holmium orthovanadate (HoVO4) (I41/amd, tetragonal), (110) face, 10.0 Å thick film by DFT (PBEsol) -> largest single-site spin moment (m_max) 3.887 Bohr magnetons
AmCl3 (P63/m), (0001) surface, 6.2 Å film by DFT (PBEsol) (remark: doubtful: the result may have an error that comes from the set-up or the analysis) -> largest single-site spin moment (m_max) 5.964 Bohr magnetons
Mg15AuC24 (Cm) by r2SCAN meta-GGA -> largest single-site spin moment (m_max) 0.176 Bohr magnetons
magnesium orthosilicate (Mg2SiO4) (Cmc21, orthorhombic), Cr dopant on a Si site (Cr_Si), substituted fraction x = 1/6 by DFT (PBEsol) (remark: doubtful: two programs disagree under PBEsol) -> largest single-site spin moment (m_max) 1.688 Bohr magnetons
RbKAuSb (P21/m, monoclinic), neutral Rb vacancy (V_Rb), 32-atom supercell by HSE06 hybrid DFT (remark: doubtful: the result may have an error that comes from the set-up or the analysis) -> largest single-site spin moment (m_max) 0.106 Bohr magnetons
orthorhombic cadmium stannate, Ru dopant on a Sn site (Ru_Sn), substituted fraction x = 1/4 by r2SCAN meta-GGA (remark: doubtful: differences from other cells or methods may come from unequal k-meshes, smearings or other settings) -> largest single-site spin moment (m_max) 1.297 Bohr magnetons
Mg2NiBr6 (C2/m, monoclinic) by HSE06+D3 -> largest single-site spin moment (m_max) 1.614 Bohr magnetons
W2MoVO8 (Cmmm, orthorhombic) by HSE06 hybrid DFT -> largest single-site spin moment (m_max) 1.804 Bohr magnetons